First-principles data

formula  system  theory  enthalpy of mixing from the two-dimensional end members HfSSe and SnSSe of the same structure type [meV atom⁻¹]
Hf<sub>3</sub>SnS<sub>4</sub>Se<sub>4</sub>  isolated sheet  PET-OMat-S (machine-learned potential)  28.52